r²SCAN predicts that Th3Al2 (P4/mbm) has a density of states at the Fermi level of 1.26 per eV per atom.